First-principles data

Task: estimate the r²SCAN result for Cu4Au3Ga2 in C2/m.
Answer: bulk resistivity times mean free path along the axis where the product is largest 11.8 ×10⁻¹⁶ Ω m²

Task: estimate the r²SCAN result for Ti8CuAg3 in P4/mmm.
Answer: bulk resistivity times mean free path along the axis where the product is largest 31.8 ×10⁻¹⁶ Ω m²

Q: What does r²SCAN give for Al7Cu2YLa2 in R-3m?
A: The bulk resistivity times mean free path along the axis where the product is largest is 28.7 ×10⁻¹⁶ Ω m².

Task: estimate the r²SCAN result for Ga3CdSr in I-4m2.
Answer: bulk resistivity times mean free path along the axis where the product is largest 30.5 ×10⁻¹⁶ Ω m²